Calculated properties

Calculations on Cl interface diffusion at the Cu(111) ∥ Ru(0001) CSL interface (13:12 surface cells in registry, relative rotation 16.1°, ruthenium strained by -2.7% and -2.7%) with DFT-PBEsol (remark: the same calculation in r2SCAN missed its lab check; an idealized interface) yield an E_seg relative to the most stable bulk Cu site (negative = bound) of -0.45 eV.